Within mBJ, ordered ZnAs₁.₂₅P₀.₇₅ (space group P1) is found to have a median energy of optical excitations of 4.759 eV.
Within DFT-r2SCAN, Cu₄TiTe₄ (space group I4̄2m) is found to have a median energy of optical excitations of 2.710 eV.
Within DFT-PBEsol, RbCsAu₄As₂ (space group F222) is found to have a median energy of optical excitations of 1.845 eV.
Mg4Ag2InGaS8 (space group Amm2) was studied in evGW0@r²SCAN, where its median energy of optical excitations equals 8.051 eV.
Within DFT-HSE06, MgZnAg₄Si₂S₈ (space group Amm2) is found to have a median energy of optical excitations of 7.523 eV and a MgAg₂SiS₄–ZnAg₂SiS₄ mixing energy (I4̄2m endmembers as reference) of 2.513 meV atom⁻¹.
Within DFT-HSE06, ordered Rb₀.₅Na₂.₅As (space group P3m1) is found to have a median energy of optical excitations of 3.163 eV.
CsHg₂TlTeSe₃ (space group P1) was studied in CAM-B3LYP, where its median energy of optical excitations equals 7.650 eV.
RbCsAu4P2 (space group F222) was studied in r²SCAN+rVV10, where its median energy of optical excitations equals 2.704 eV.
Cd₂Ta₂O₇ (space group C2/m) was studied in DFT-PBEsol, where its median energy of optical excitations equals 7.710 eV.
Within SCAN+rVV10, Sr2SnS3 (space group C2/c) is found to have a median energy of optical excitations of 4.637 eV.
Within SCAN, SiP (space group Pnnm) is found to have a median energy of optical excitations of 4.235 eV.
Cs₂Na₄CuAgO₄ (space group Cmmm) was studied in MS1, where its median energy of optical excitations equals 5.934 eV.
B₄AsP₃ (space group P4̄3m) was studied in DFT-HSE06, where its median energy of optical excitations equals 7.108 eV and its BP–BAs mixing energy (F4̄3m endmembers as reference) equals 12.73 meV atom⁻¹.
Ba₂Sr₂SnS₅ (space group Cm) was studied in DFT-HSE06, where its median energy of optical excitations equals 5.557 eV.
In₂GaN₃ (space group P31m) was studied in HLE17, where its median energy of optical excitations equals 5.487 eV.
Within DFT-PBEsol, Cs₂Rb₄Au₆Sb₃As (space group Pm) is found to have a median energy of optical excitations of 2.837 eV and a CsRb₂Au₃Sb₂–CsRb₂Au₃As₂ mixing energy (R3̄m endmembers as reference) of 2.216 meV atom⁻¹.
Within DFT-PBEsol, RuAl3 (space group P42/mnm) is found to have a median energy of optical excitations of 2.711 eV.
SrGa₂S₄ (space group I422) was studied in DD-r²SCANH, where its median energy of optical excitations equals 8.148 eV.
Within r²SCAN+D3(BJ), ordered Ti₀.₅Zr₀.₅S₂ (space group C2/c) is found to have a median energy of optical excitations of 2.983 eV.
Within MS-PBEl, AlGa₃Se₂S₂Te₂ (space group P1) is found to have a median energy of optical excitations of 5.421 eV.
Within TASK, Hf₂TiS₃Se₃ (space group R3) is found to have a median energy of optical excitations of 3.931 eV.
Within DFT-HSE06, ullmannite-type IrBiSe is found to have a median energy of optical excitations of 3.672 eV.
In₅Sb₂PS₃ (space group Pmm2) was studied in DFT-PBEsol, where its median energy of optical excitations equals 3.530 eV and its In₅Sb₃S₃–In₅P₃S₃ mixing energy (Pmm2 endmembers as reference) equals 16.47 meV atom⁻¹.
RhPSe (space group P2₁3) was studied in mBJ, where its median energy of optical excitations equals 3.559 eV.
Within DSH, YBi3Mo4N12 (space group C2) is found to have a median energy of optical excitations of 4.976 eV.
SnSSe (space group Pmc2₁) was studied in TASK, where its median energy of optical excitations equals 6.162 eV.
Within DFT-HSE06, Cd2Nb2O7 (space group C2/m) is found to have a median energy of optical excitations of 9.056 eV.
Within DFT-r2SCAN, HfZrSi₂O₈ (space group I4̄m2) is found to have a median energy of optical excitations of 10.40 eV.
Ag2Al2SSe3 (space group C2) was studied in HSEsol, where its median energy of optical excitations equals 6.593 eV.
CuAlBr₄ (space group C2) was studied in DFT-PBEsol, where its median energy of optical excitations equals 7.691 eV.
Within DFT-r2SCAN, Cu₂TiF₆ (space group P3̄1m) is found to have a median energy of optical excitations of 1.222 eV.
Li₄SrBi₂ (space group C2/m) was studied in DFT-r2SCAN, where its median energy of optical excitations equals 3.500 eV.